Computed values

crystal & space group & case & method & remark & mean electron mass [electron masses] & observed \\
\hline
BaPbZr$_2$O$_6$ & Amm2 & - & BLYP & doubtful & 0.69 & - \\
Ga2AlSb3 & P3m1 & - & PBE+D3(BJ) & - & 0.03 & - \\
hexagonal boron nitride & - & - & rev-vdW-DF2 & - & 0.52 & - \\
HfTi3O8 & P2/m & -0.5% biaxial strain in the (001) plane & GGA-PBE & doubtful & 0.91 & - \\
rhombohedral indium sesquioxide & - & +3% shear, axes [1$\bar{1}$00] and [0001] & GGA-PBEsol & - & 0.15 & unstrained In2O3 (Ia-3): electron mass = 0.3 m_e (density-of-states) \\
WSSe & P3m1 & +2.4% (0001) biaxial strain & LDA & - & 0.41 & - \\
ordered Si$_{0.5}$Ge$_{2.5}$N$_4$ & Pm & -0.75% (010) biaxial strain & r²SCAN & - & 0.30 & - \\
YInN2 & C2/m & - & GGA-PBEsol & - & 0.10 & - \\
SrGa$_2$TiO$_6$ & P4/mmm & - & GGA-PBEsol & - & 0.95 & - \\
cubic potassium silicofluoride & Fm$\bar{3}$m & - & GGA-PBE & - & 0.58 & - \\
SnSi$_5$C$_6$ & C2 & +2.4% (100) biaxial strain & GFN1-xTB (tight binding) & doubtful & 0.45 & - \\
ordered In$_{0.5}$GaAl$_{0.5}$O$_3$ & R3 & +2.4% (0001) biaxial strain & revTPSS & - & 0.22 & - \\
Ca$_2$SnPbO$_6$ & Fm$\bar{3}$m & - & r²SCAN & - & 0.16 & - \\
LiBaGaP2 & I-4m2 & +2% uniaxial strain along [001] & PBE+D3 & - & 0.33 & - \\
InGaS$_3$ & C2/m & - & r²SCAN & - & 0.12 & - \\
anatase-type zirconium oxide & I4$_1$/amd & - & GGA-PBEsol & - & 0.60 & - \\